Computed values

Formula & Case & Theory & Mean in-plane stress (tensile positive) [GPa] \\
\hline
Ce-doped m-ZrO2 (P21/c), 12.5 cat% Ce & epitaxially strained to the (111) plane of the polar phase at +2% biaxial strain, in its own lowest-energy orientation, single Zr28Ce4O64 SQS & r2SCAN+rVV10 & -1.1 \\
P21/c monoclinic phase of ZrO2 with Sr dopants at 6.25% of cation sites and charge-neutralizing O vacancies at 3.12% of sites & epitaxially strained to the (001) plane of the polar phase at 0% biaxial strain, in its own lowest-energy orientation, single Zr30Sr2O62 SQS & r2SCAN+rVV10 & -0.9 \\